crystal & symmetry & theory & onset of direct absorption at 1 per μm [eV] & calculated onset above band gap [eV] & onset of direct absorption at 10 per μm [eV] & direct absorption at 589 nm [per μm] & efficiency of an ideal solar cell 0.5 μm thick by direct absorption [%] \\
\hline
Ni(VO)$_2$(PO$_4$)$_2$ & #14 & r²SCAN+U shifted to the HSE06 gap & 3.36 & 0.04 & 4.74 & 0.00 & 1.5 \\